First-principles data

HSE06+D3(BJ) predicts that an O vacancy in the near-interface region of amorphous HfO$_{2}$ on a single WSe$_{2}$ layer (6.3 Å into the amorphous HfO2 from interface 1, total charge 0, reaction: among the atoms of the O vacancy + H2, a step that breaks Hf-O, Hf-O, Hf-O and Hf-H and forms Hf-H and Hf-O) (remark: one path at one site in one model; a more direct path may be much lower; not checked against measurements) has an apparent activation energy relative to the separated neutral site and gas-phase H$_{2}$ of -1.10 eV. r2SCAN+rVV10 on rev-vdW-DF2 geometries gives an ordered monolayer of the thiol C6H5F9S (R-SH → RS* + ½ H2, R = 1H,1H,2H,2H-perfluorohexyl) on pristine Cu(100) (packing density 2.25 molecules/nm², 1 per supercell) (remark: not checked against measurements; without the metal adatoms that real thiolates bind) an average reaction energy per adsorbate (uncoated surface and gas as reference, negative = favourable) of -2.32 eV. r2SCAN+rVV10 predicts that a Si atom (in SiH; bonded to H, and to 3 Pt of the surface; one of 2 alike) of reacted Si2H6 (split into 2 × SiH (on Pt) and 4 × H (on Pt)) on pristine Pt(111) (θ = 0.94 nm⁻²) (remark: other products may be lower) has a Si–H bond length of 1.48 Å, a min. Si-Pt bond length (to surface) of 2.25 Å, a Si-Pt bond length to surface (max) of 2.30 Å and a vertical distance above the highest heavy atom of the adsorbate-free surface of 1.7 Å. r2SCAN+rVV10 gives the ligand transfer F* + GeCl4 → Cl* + GeFCl3, which hands Cl to a top Si atom (originally bonded to 3 O and 1 F) on amorphous SiO$_{2}$ with 4.1 F/nm² (A = 1.45 nm² per surface cell) (remark: one patch of a glass that a learned potential made; the surface is metastable, as it has a lower form) a TS Bader partial charge on the reacting Si atom of 3.31 e, a TS Bader partial charge on the reacting F atom of -0.81 e, a TS Bader partial charge on the reacting Ge atom of 2.06 e and a TS Bader partial charge on the reacting Cl atom of -0.63 e. LAK with a full core hole on r2SCAN geometries predicts that an O atom (neighbours Ga at 1.87 Å (which has 5 O), Ga at 1.95 Å (6 O), Ga at 2.06 Å (6 O), Ga at 2.09 Å (5 O)) in amorphous In-Ga oxide (In:Ga = 1:5) (defect-free, quenched sample 2, 1 eV broadening, energy scale calibrated to ZnO's measured peak) (remark: such values missed their lab check; a learned potential made the glass) has an O K-edge XANES onset energy at σ = 0.25 Mb of 533.09 eV, a normalized first moment of the O K-edge XAS spectrum over 528–548 eV of 539.20 eV, an energy position of peak 1 of 3 in the O K-edge X-ray absorption near-edge structure of 535.2 eV, a hν at the 2nd of 3 O K-edge absorption maxima of 538.1 eV and an E$_{peak}$ (O K-edge absorption, peak 3 of 3) of 541.5 eV. r²SCAN predicts that a Ga atom (bonded to 5 O; to 4 O without the defect; 3.51 Å from the defect) at an O vacancy (charge 0; the missing O was bonded to 2 In and 1 Zn; nearest metals In at 1.8 Å, Zn at 2.0 Å, In at 2.1 Å, In at 3.5 Å and Ga at 3.5 Å) in a-InGaZnO (In:Ga:Zn = 4:2:3) (remark: not checked against measurements; a learned potential made the glass; with the core hole its sign may differ) has an initial-state Ga 1s core-level binding energy shift relative to the Ga average in the defect-free film of -0.06 eV and an initial-state Ga 1s core-level binding energy shift relative to the same atom in the defect-free structure of -0.10 eV. HISS predicts that Sc on Hf's site next to a vacancy of O in monoclinic HfO2 (P21/c) (on the O site with 4 Hf neighbours at a mean 2.20 Å, net spin 1 μB at charge 0 and 0 μB at charge -1, in a metastable form at charge 0) (remark: the host also self-traps holes; such values missed their lab check) has a free-to-bound emission linewidth at 0 K (hole capture in charge state -1) of 0.50 eV. r²SCAN gives an O atom (bonded to 1 Ga and 2 Zn; 3.22 Å from the defect) at an O vacancy with one H 2.4 Å away (charge -1; as H on metal; the missing O was bonded to 1 Ga and 3 Zn; the metals nearest to the vacant site are Zn at 1.6 Å, Ga at 1.8 Å, Zn at 2.0 Å, Zn at 2.5 Å and Zn at 3.5 Å) in gallium zinc oxide (amorphous, 1 Ga per 2 Zn) (remark: such values missed their lab check; a learned potential made the glass; metals trap two of the electrons, and in HSE06 such forms are almost never as stable as charge +1) a ¹⁷O quadrupole coupling C_Q (eQV_zz/h) of 5.83 MHz and an asymmetry η$_{Q}$ of the quadrupole coupling tensor of 0.20. HSE06 on r2SCAN geometries gives AlSb (F-43m) at 6.25% Si occupancy of the Sb site (1.1×10²¹ Si atoms per cm³) (ordered doping with neutral centers, lattice parameters constrained to undoped r2SCAN+rVV10 values, excluding spin-orbit coupling) (remark: this method missed its lab check) a calculated doped-minus-undoped band gap difference using the host-like band edges of -0.069 eV. LAK on r2SCAN geometries gives an O atom (bonded to 1 In and 2 Ga; 3.78 Å from the defect) at interstitial H (charge -1; as H on metal; nearest metals In at 1.9 Å, Ga at 1.9 Å, Zn at 2.0 Å, Ga at 3.1 Å and Ga at 3.3 Å) in a-InGaZnO (In:Ga:Zn = 1:3:2) (remark: such values missed their lab check; a learned potential made the glass; usually not the lowest form at this charge) a ¹⁷O quadrupole coupling C_Q (eQV_zz/h) of 4.99 MHz. HSE gives interstitial carbon next to a substitutional titanium impurity at the silicon site in 4H-carborundum (P6$_{3}$mc, No. 186) (4H polytype, charge -1, spin 1/2, on the quasi-cubic site of Si, about Cs symmetry, nucleus: Si with 4 C at 1.84 to 1.91 Å, 4.39 Å from the atom with the most spin, mean of 2 alike) (remark: the isotropic part lacks core polarization) an isotropic part of the ²⁹Si hyperfine tensor of -15.0 MHz and an anisotropic ²⁹Si hyperfine constant b (A∥ = a + 2b) of -1.09 MHz. r2SCAN+rVV10//rev-vdW-DF2 gives Rh(hfac)(CO)2 adsorbed on Rh(211) precovered with 10.1 H per nm² (1.78 nm² cell, hfac: hexafluoroacetylacetonate) (remark: the same calculation in rev-vdW-DF2 missed its lab check on clean surfaces; the slab's lower magnetic state isn't used; it binds differently on the clean surface) an adsorption energy difference from the bare surface (positive if weaker) of 0.80 eV. r2SCAN+rVV10 gives a C atom (bonded to 3 H and C; one of 2 alike) of intact adsorbed acetylacetone (enol) on clean amorphous Al$_{2}$O$_{3}$ surface (θ = 0.90 nm⁻²) (remark: one small patch, and a learned potential made the glass; at best metastable, as a reacted form is lower) a C–H bond length of 1.09 Å, a carbon–carbon bond length of 1.49 Å and a vertical distance above the highest heavy atom of the adsorbate-free surface of 3.7 Å. r2SCAN on r2SCAN+rVV10 geometries gives a surface Ga atom (bonded to 3 O, and to N of the adsorbate; 1.0 Å below the adsorbate-free surface's top heavy atom) beside the adsorbed product of the step O-H* + Ta(NtBu)(NEt2)3 → O-Ta(NtBu)(NEt2)2* + HNEt2 on OH-terminated amorphous InGaZnO$_{4}$ (6.9 OH nm⁻²) (θ = 0.86 nm⁻²) (remark: one small patch, and a learned potential made the glass; the surface is metastable, as it has a lower form; the product may have lower forms) a Ga Bader charge (ground state) of 1.83 e and an atoms-in-molecules (AIM) charge on Ga with the core vacancy present and its charge counted of 2.19 e. HSE06 (relaxed in HSE06) predicts that H interstitial in amorphous In-Ga-Mg-O (In:Ga:Mg = 1:1:1) (sample #4, 154 atoms) (remark: a learned potential made the glass; not checked against measurements; the RPA puts such levels lower in energy) has an E$_{CBM}$ − ε(+1/-1) for the lowest-energy site at each q (hydride only at q = -1) of -0.55 eV and a depth of the thermodynamic transition level ε(+1/-1) below the CBM, using the most stable site for each charge of -0.20 eV. PBEsol + non-self-consistent spin-orbit coupling on rescaled r2SCAN geometries gives an unsupported (10$\bar{1}$0) film with a thickness of 1.17 nm, made of Pt-Al compound Pt$_{2}$Al$_{3}$ (P$\bar{3}$m1, No. 164) (10-atomic-layer slab, Al termination on both surfaces, 300 K, current ∥ [0001]) (remark: not checked against measurements) a ballistic electrical conductance per unit width with a rigid -0.2 eV shift of the Fermi level of 3.13 G₀/nm, a ballistic electrical conductance per unit width with a rigid -0.1 eV shift of the Fermi level of 3.09 G₀/nm, a ballistic electrical conductance per unit width with a rigid +0.1 eV shift of the Fermi level of 3.28 G₀/nm and a ballistic electrical conductance per unit width with a rigid +0.2 eV shift of the Fermi level of 3.44 G₀/nm. r2SCAN+rVV10//rev-vdW-DF2 predicts that the reaction MoH2Cp2* → MoH2(cyclo[CCHCHCHCH])(Cp)* + H* on Si-terminated tetragonal MoSi2(112) precovered with 7.3 H per nm² (lateral cell area: 1.65 nm²) (remark: the same calculation in rev-vdW-DF2 missed its lab check on clean surfaces' barriers; the surface itself rearranges) has an activation barrier relative to the adsorbed reactant of 1.17 eV. RPBE//rev-vdW-DF2 gives CF$_{3}$C(O)CO(a) → CC(CF$_{3}$)O(a) + O(a) on the Ir(100) facet an activation barrier relative to the adsorbed reactant of 1.06 eV. optB88-vdW on rev-vdW-DF2 geometries predicts that an ordered monolayer of the sulfonic acid C12H26O3S (R-SO3H → RSO3* + ½ H2, R = dodecyl) on bare Ta(110) (5.21 molecules per nm², 2 per cell) (remark: not checked against measurements) has an average reaction energy per adsorbate (uncoated surface and gas as reference, negative = favourable) of -3.87 eV. r²SCAN predicts that W on Si's site in zinc-blende SiGe (F-43m) (an ordered alloy, in its lowest form at each charge) (remark: the same atoms are lower as another defect; the spin is unsure; one charge would lose its carrier to a band; not checked against measurements) has a (0/−1) level relative to the valence band maximum of 0.82 eV, a pressure coefficient of ε(0/-1) − E$_{V}$ of -6 meV/GPa and a ∂(E$_{CBM}$ − ε(0/-1))/∂P of -11 meV/GPa. PBEsol ΔSCF on HSE06 geometries predicts that an In atom (bonded to 5 O at 2.11 to 2.28 Å and 1 N at 2.36 Å; bonded to the added N; 2.7 Å into the amorphous In3GaZn2O8 from the interface) at N on O's site with added H (charge 0; 2.4 Å into the amorphous In3GaZn2O8 from the interface) in a stack of a-HfO$_{2}$/a-In$_{3}$GaZn$_{2}$O$_{8}$ stack (remark: atoms' shifts narrowly missed their lab check; one small model of the interface) has an In 3d core-electron binding energy shift (ΔCEBE), zeroed at the interior average of the amorphous In$_{3}$GaZn$_{2}$O$_{8}$ film without the defect of -0.10 eV, a ΔE$_{init}$(In 3d) relative to the mean binding energy inside defect-free a-In$_{3}$GaZn$_{2}$O$_{8}$ of -0.06 eV and a final-state shift ΔE$_{FS}$(In 3d) vs. the mean line inside a-In$_{3}$GaZn$_{2}$O$_{8}$ without the defect of -0.04 eV. harmonic transition-state theory on RPBE//rev-vdW-DF2 predicts that Si$_{2}$H$_{6}$(ads) → SiH$_{3}$SiH$_{2}$(ads) + H(ads) on TaSi$_{2}$(10$\bar{1}$2) (Si termination, I precoverage 6.5 nm⁻²) (lateral cell area: 1.53 nm²) (remark: the surface itself rearranges; an adsorbed state may be short-lived; the layer rearranges into a higher form than its reference, and a lower one may exist; the search may have missed a lower arrangement of the layer) has a log10 of the reverse reaction rate per site in s⁻¹ at unit coverages and 300 °C of 10.3. r²SCAN predicts that an In atom (bonded to 6 O; 3.50 Å from the defect) at interstitial H (charge +1; as a hydroxyl; nearest metals In at 2.6 Å, In at 2.6 Å, In at 2.8 Å, Ga at 2.8 Å and Ga at 3.0 Å) in indium gallium oxide (amorphous, 2 In per 1 Ga) (remark: not checked against measurements; a learned potential made the glass; without the cell's charged background, about 0.2 eV higher per unit of positive charge; with the core hole its sign may differ) has an initial-state In 1s core-level binding energy shift relative to the In average in the defect-free film of -0.17 eV and an initial-state In 1s core-level binding energy shift relative to the same atom in the defect-free structure of 0.12 eV. PBEsol on r2SCAN geometries gives indium diffusing by the vacancy mechanism in nickel monoaluminide (Pm$\bar{3}$m, No. 221) (from In_Ni plus V_Ni, ground-state pair has In moved to the Al sublattice, rich-limit chemical potentials from the elements or vanishing vacancy formation energy, competing compounds neglected) (remark: the same calculation in r2SCAN missed its lab check; an upper bound; diffusion in real samples may be far faster) an activation energy for diffusion including vacancy formation in the nickel-rich limit of 3.39 eV and an activation energy for diffusion including vacancy formation in the aluminum-rich limit of 2.27 eV. r²SCAN predicts that a substitutional tin impurity at the yttrium site in C-type yttrium(III) oxide (Y sublattice position coordinated by 6 O atoms, mean separation 2.28 Å, total spin magnetization 0 μB (charge state +1), 1 μB (charge state 0)) (remark: one charge is never the lowest (negative U)) has a generalised configuration coordinate offset ΔQ between the +1 and 0 charge states of 1.94 amu^½ Å and a ΔR$_{max}$ between charge states +1 and 0 of 0.17 Å. r²SCAN gives an In atom (bonded to 5 O; 3.91 Å from the defect) at interstitial H (charge -1; as H on metal; nearest metals Zn at 1.6 Å, In at 1.8 Å, Zn at 2.3 Å, Zn at 3.3 Å and In at 3.4 Å) in amorphous In-Zn oxide (In:Zn = 1:2) (remark: not checked against measurements; a learned potential made the glass; usually not the lowest form at this charge; without the cell's charged background, about 0.2 eV higher per unit of positive charge; with the core hole its sign may differ) an initial-state In 1s core-level binding energy shift relative to the In average in the defect-free film of 0.19 eV and an initial-state In 1s core-level binding energy shift relative to the same atom in the defect-free structure of -0.02 eV. harmonic transition-state theory on optB88-vdW//rev-vdW-DF2 gives CH$_{2}$CC* → CHCC* + H* on the Al-terminated D0₂₃ ZrAl$_{3}$(110) surface (remark: the same calculation in rev-vdW-DF2 missed its lab check on barriers; a lower minimum than the products' lies just after the saddle) a log10 of the reverse reaction rate per site in s⁻¹ at unit coverages and 300 °C of 2.2. r²SCAN gives an O atom (neighbours In at 2.11 Å (which has 5 O), In at 2.25 Å (6 O), In at 2.30 Å (5 O), In at 2.34 Å (6 O); 2.25 Å from the defect) at an O vacancy (charge +2; the missing O was bonded to 4 In; nearest metals In at 2.3 Å, In at 2.7 Å, In at 2.7 Å, In at 2.8 Å and In at 3.4 Å) in indium zinc oxide (amorphous, 5 In per 1 Zn) (remark: such values missed their lab check; a learned potential made the glass; the sign means little, as η is near 1) a ¹⁷O quadrupole coupling C_Q (eQV_zz/h) of 2.54 MHz and an asymmetry η$_{Q}$ of the quadrupole coupling tensor of 0.90. HSE predicts that interstitial O in the GeO$_{2}$/Ge(001) interface region (on the a-GeO$_{2}$ side, 0.6 Å from interface 1, bonds to Ge: 2 at charge 0, 2 at charge -2) (remark: one site in one model; one charge is only metastable; the defect moves or rebonds away from this site; this method missed its lab check) has an energy of the 0/-2 charge transition level above the valence-band maximum of germanium of 1.08 eV, an E$_{c}$ − E(0/-2), Ge of -0.41 eV, a (0/-2) charge transition level above the VBM of amorphous GeO$_{2}$ of 4.61 eV and a thermodynamic transition level (0/-2), energy below the conduction band minimum of amorphous GeO$_{2}$ of 0.57 eV. HSE06 on r2SCAN geometries predicts that an O atom (bonded to 3 Ga; 3.14 Å from the defect) at interstitial H (charge -1; as a hydroxyl; nearest metals In at 2.6 Å, Ga at 2.8 Å, In at 2.9 Å, Ga at 3.0 Å and In at 3.1 Å) in a-InGaZnO (In:Ga:Zn = 2:3:1) (remark: such values missed their lab check; a learned potential made the glass; metals trap two of the electrons, and in HSE06 such forms are almost never as stable as charge +1; includes a lasting rearrangement of the glass) has a ¹⁷O quadrupole coupling C_Q (eQV_zz/h) of 4.74 MHz. r²SCAN gives N on O's site in MgO (Fm-3m) (net spin 1 μB at charge +2 and 2 μB at charge +1) (remark: one charge is never the lowest (negative U); a lower electronic state was found; one charge would lose its carrier to a band; such values missed their lab check) a relaxation energy in charge state +1, from the equilibrium geometry of charge state +2 of 5.58 eV. r²SCAN predicts that the recoil ejection of Al from the surface of clean Al(110) surface after addition of 4.4 Cl/nm² (0 K, 0.90 nm² cell, Al kicked outward along the normal, 7 Al-Al and 2 Al-Cl bonds to the surface, 2.12 Å below the topmost atom) (remark: this method missed its lab check on differences between elements' cohesive energies) has an unrelaxed binding energy of Al (cost of removal as a neutral atom, all atoms fixed) of 4.14 eV.